Computed values

Within PBE0-D3(BJ), gaseous MoHCl3(thf)2 (thf: tetrahydrofuran) is found to have a q(Mo) of the central atom from Bader analysis of 1.89 e.